{"compound": "alpha-quartz SiO2", "system": "complex formed by C at the O position and Sn at the Si position, charge +1, spin 1/2, about C1 symmetry, nucleus: O with 1 C at 1.36 Å and 1 Si at 1.68 Å, 1.36 Å from the atom with the most spin", "method": "r2SCAN on HSE06 geometries", "remark": "this charge is never the stable one", "quadrupole coupling eQVzz/h of ¹⁷O [MHz]": -9.84, "net spin on the atom (in its Voronoi cell) [electrons]": 0.099}